Task: estimate the PET-OMat, anharmonic (SCPH), on a structure that the potential relaxed and DFT didn't result for AcZn<sub>3</sub>As<sub>3</sub> in #194 (temperature: 600).
Answer: temperature above which the structure is dynamically stable by SCPH with a machine-learning interatomic potential 970 K and degree of anharmonicity σ at 600 K from SCPH with a machine-learning interatomic potential, neglecting zero-point vibrations 0.41